Computed values

Compound & Space group & expt. & Functional & Remark & Result \\
\hline
BiRhTe & P2$_{1}$3, cubic & - & HSE06 hybrid DFT & - & calculated minimum vertical gap between the valence and conduction bands 0.62 eV \\
CuMg3O4 & Pm-3m & - & HSE06 hybrid DFT & - & calculated minimum vertical gap between the valence and conduction bands 1.62 eV \\
PrScO$_{3}$ & Pnma, orthorhombic & band gap 4.74 eV & HSE06 hybrid DFT & 4f levels left out & calculated minimum vertical gap between the valence and conduction bands 6.11 eV; calculated band gap with SOC 6.08 eV \\
CdAlSbSe & I2$_{1}$2$_{1}$2$_{1}$, orthorhombic & - & HSE06 hybrid DFT & - & calculated minimum vertical gap between the valence and conduction bands 1.35 eV \\
Cu$_{2}$HgSiTe$_{3}$S & Cm, monoclinic & - & HSE06 hybrid DFT & - & calculated minimum vertical gap between the valence and conduction bands 0.91 eV; calculated band gap with SOC 0.68 eV \\
Li$_{2}$Sn$_{2}$S$_{3}$ & C2/m, monoclinic & - & r²SCAN+rVV10 & - & calculated minimum vertical gap between the valence and conduction bands 1.54 eV \\
KGa$_{3}$ & I$\bar{4}$m2, tetragonal & - & HSE06 hybrid DFT & - & calculated minimum vertical gap between the valence and conduction bands 0.66 eV; calculated band gap with SOC 0.52 eV \\
K$_{2}$SnS$_{3}$ & P$\bar{1}$, triclinic & - & HSE06 hybrid DFT & - & calculated minimum vertical gap between the valence and conduction bands 3.37 eV \\
K$_{3}$LiIrO$_{4}$ & C2/c, monoclinic & - & HSE06 hybrid DFT & - & calculated minimum vertical gap between the valence and conduction bands 2.57 eV \\
Li$_{2}$CuSb & F$\bar{4}$3m, cubic & - & r2SCAN meta-GGA & - & calculated minimum vertical gap between the valence and conduction bands 1.44 eV \\
LiInTe$_{2}$ & I$\bar{4}$2d, tetragonal & band gap 1.46 eV (chalcopyrite), density 4.87 g/cm³ (tetragonal) & HSE06+D3 & - & calculated minimum vertical gap between the valence and conduction bands 2.47 eV; ρ$_{calc}$ 5.08 g/cm³; energy relative to competing phases -23 meV atom⁻¹ \\
K$_{2}$BaCdP$_{2}$ & Pmc2$_{1}$, orthorhombic & - & HSE06 hybrid DFT & - & calculated minimum vertical gap between the valence and conduction bands 1.11 eV \\
Ag$_{2}$InBSe$_{4}$ & I$\bar{4}$, tetragonal & - & HSE06 hybrid DFT & - & calculated minimum vertical gap between the valence and conduction bands 1.63 eV \\
CsBaBr$_{3}$ & R3c, rhombohedral & - & HSE06 hybrid DFT & - & calculated minimum vertical gap between the valence and conduction bands 5.64 eV; calculated band gap with SOC 5.49 eV \\
CsRb$_{2}$BP$_{2}$ & C2/c, monoclinic & - & r²SCAN+rVV10 & - & calculated minimum vertical gap between the valence and conduction bands 2.36 eV \\
MgCd2Se3 & Imm2 & - & HSE06 hybrid DFT & - & calculated minimum vertical gap between the valence and conduction bands 2.12 eV \\